Simulation summary

Calculations on a (101̄0)-oriented surface of Mg₃SSe₂ (space group P3̄m1, No. 164) (d_slab = 6.6 Å) with LDA (remark: doubtful: it includes the strain energy of another functional's geometry) yield a surface energy γ of 1.17 J/m2.
With PET-OMAD-S (machine-learned potential), we obtain for a (112̄0)-oriented surface of Al₂NP (space group P3m1, No. 156) (d_slab = 5.2 Å) a surface energy γ of 0.80 J/m2.
With LDA, we obtain for the (101) surface of TlGaTe2 (space group I4/mcm) (10.5 Å film) (remark: doubtful: it includes the strain energy of another functional's geometry) a surface energy γ of 0.45 J/m2.
With MACE-MPA-0 (machine-learned potential), we obtain for the (11-20) surface of VMoN2 (space group P63/mmc) (4.2 Å film) a surface energy γ of 1.87 J/m2.